Computed values

Na5InO4 in Pmmn, (100) surface, 11.0 Å film by DFT (PBEsol) → surface formation energy 0.84 J/m2
V8Sn in I4/mmm, (101) surface, 8.6 Å film by DFT (r2SCAN) → surface formation energy 2.35 J/m2
CoNiCu(100) in P4/nmm, 6.2 Å thick film by EAM (force field) → surface formation energy 2.01 J/m2
LaPdNiGe<sub>2</sub>(100) in P4/nmm, 6.3 Å thick film by DFT (r2SCAN) → surface formation energy 1.30 J/m2
GaAl2AsSb2 in Cm, (010) surface, 8.5 Å film by hybrid DFT (HSE06) → surface formation energy 0.61 J/m2
Sc<sub>2</sub>ZrIn(100) in I4/mmm, 6.6 Å thick film by DFT (LDA) (remark: doubtful: it includes the strain energy of another functional's geometry) → surface formation energy 1.58 J/m2
Sc<sub>2</sub>Ni<sub>6</sub>B(111) in Fm-3m, 8.6 Å thick film by PET-OMat-S (machine-learned potential) → surface formation energy 1.67 J/m2
Ag2TeS in Cmc21, (110) surface, 12.2 Å film by hybrid DFT (HSE06) (remark: doubtful: it includes the strain energy of another functional's geometry) → surface formation energy 0.31 J/m2
GaAl<sub>4</sub>PAs<sub>4</sub>(100) in Imm2, 6.0 Å thick film by HSE12s+SOC (remark: doubtful: it includes the strain energy of another functional's geometry) → surface formation energy 0.90 J/m2
Cs2NaTiF6 in Fm-3m, (110) surface, 9.3 Å film by DFT (PBEsol) → surface formation energy 0.33 J/m2
Pt<sub>3</sub>Au<sub>2</sub>Cu<sub>4</sub>(100) in C2/m, 8.0 Å thick film by r2SCAN+rVV10 (remark: doubtful: it includes the strain energy of another functional's geometry) → surface formation energy 2.03 J/m2
V<sub>5</sub>Cr(100) in Cmmm, 4.1 Å thick film by DFT (PBEsol) → surface formation energy 2.85 J/m2
MnPt<sub>7</sub>Si<sub>2</sub>(100) in I4/mmm, 7.9 Å thick film by DFT (LDA) (remark: not the ground state; doubtful: it includes the strain energy of another functional's geometry) → surface formation energy 2.36 J/m2
Cs<sub>3</sub>AuGe<sub>4</sub>(100) in Pmmn, 17.8 Å thick film by DFT (r2SCAN) → surface formation energy 0.30 J/m2
Ba2Zn in I4/mcm, (101) surface, 5.5 Å film by SevenNet-l3i5 (machine-learned potential) → surface formation energy 0.13 J/m2
MnNi5 in P-62m, (10-10) surface, 7.4 Å film by hybrid DFT (HSE06) (remark: doubtful: it includes the strain energy of another functional's geometry) → surface formation energy 1.65 J/m2